When PbGe [P3m1] is calculated with HSE06, the density of states within about 0.2 eV of the Fermi level is 0.086 states/eV per atom. We ran LDA on tantalum(IV) fluoride [#139] (-3% biaxial strain in (001), no Poisson relaxation) and found that its density of states within about 0.2 eV of the Fermi level is 0.503 states/eV per atom, its energy relative to the unstrained cell is 33.74 meV/atom and its mean in-plane stress, positive in tension is -15.23 GPa. We ran vdW-DF-cx on In₂GaSb₃ [#156] and found that its density of states within about 0.2 eV of the Fermi level is 0.044 states/eV per atom. We ran r²SCAN on TaIr₅ [#65] ((001)-plane biaxial strain: +1.5%) and found that its density of states within about 0.2 eV of the Fermi level is 0.587 states/eV per atom, its energy relative to the unstrained cell is 12.62 meV/atom and its mean in-plane stress, positive in tension is 8.754 GPa. When Zr4CSb2P [P-3m1] is calculated with LDA, the density of states within about 0.2 eV of the Fermi level is 0.537 states/eV per atom. When Ti2SSe2Te [P3m1] is calculated with LDA, the density of states within about 0.2 eV of the Fermi level is 0.400 states/eV per atom. We ran HSE06 on CuPt [#129] and found that its density of states within about 0.2 eV of the Fermi level is 0.383 states/eV per atom and its mean Fermi velocity is 8.310 10⁵ m/s. When TiMoCu₆ [#123] is calculated with HISS, the density of states within about 0.2 eV of the Fermi level is 0.317 states/eV per atom. We ran SCAN on Hf₂MoIn [#123] (at a pressure of 4 GPa) and found that its density of states within about 0.2 eV of the Fermi level is 0.489 states/eV per atom and its mean Fermi velocity is 4.593 10⁵ m/s. When Au₂ZrAl [#123] is calculated with PBEsol (remark: doubtful), the density of states within about 0.2 eV of the Fermi level is 0.629 states/eV per atom and the mean Fermi velocity is 5.693 10⁵ m/s. We ran r²SCAN+SOC on platinum monogermanide [#198] and found that its density of states within about 0.2 eV of the Fermi level is 0.291 states/eV per atom. When CoNiGa2 [P4/mmm] is calculated with PBEsol, the density of states within about 0.2 eV of the Fermi level is 0.579 states/eV per atom, the mean Fermi velocity is 4.271 10⁵ m/s, the spin polarisation near the Fermi level is -10.17 % and the largest spin moment on one atom is 0.559 μB. We ran r²SCAN on W5NbRh2 [P-4m2] and found that its density of states within about 0.2 eV of the Fermi level is 1.084 states/eV per atom. We ran PBEsol on LaCoNiAs₂ [#119] (-3% uniaxial deformation along [001], cell otherwise fixed) and found that its density of states within about 0.2 eV of the Fermi level is 0.837 states/eV per atom, its spin polarisation near the Fermi level is -39.37 %, its largest spin moment on one atom is 0.421 μB, its energy relative to the unstrained cell is 6.572 meV/atom and its uniaxial stress, positive in tension is -4.782 GPa. When Ti₃TaO [#221] is calculated with HSE06, the density of states within about 0.2 eV of the Fermi level is 0.321 states/eV per atom, the shear modulus (Hill average) is 95.14 GPa, the Young's modulus (Hill average) is 244.6 GPa, the elastic constant C11 is 259.0 GPa, the elastic constant C12 is 155.7 GPa and the elastic constant C44 is 143.1 GPa. When Zr2As2S [I4/mmm] is calculated with PBEsol, the density of states within about 0.2 eV of the Fermi level is 0.237 states/eV per atom.